Simulation summary

formula  system  method  remark  adsorption energy for molecular (undissociated) adsorption, negative if favorable [eV]
a-SiO₂ slab with 4.1 surface OH per nm²  tetraisopropoxohafnium adsorbed on a full inhibitor layer of acetic acid (bound by AcOH + OH* → C2H3O2* + H2O; 3.4 per nm²), slab cell with a surface area of 1.45 nm²  rev-vdW-DF2//r2SCAN+rVV10  not checked against measurements; one patch of a glass that a learned potential made; the slab has a lower form  -1.34
NH₂/NH-terminated amorphous Si₃N₄ (4.3 NH₂/nm², 4.3 NH/nm²)  TaCl5 adsorbed, slab cell with a surface area of 1.16 nm²  optB88-vdW//r2SCAN+rVV10  not checked against measurements; includes a surface proton's move; one patch of a glass that a learned potential made; the slab has a lower form  -1.99
bare Ru(0001) surface  RuO4 adsorbed on a full inhibitor layer of acetic acid (bound by AcOH → C2H3O2* + ½ H2; 7.6 per nm²), slab cell with a surface area of 1.57 nm²  rev-vdW-DF2//r2SCAN+rVV10  not checked against measurements; the adsorbed precursor is ionized, so this holds only at about one per cell  -1.04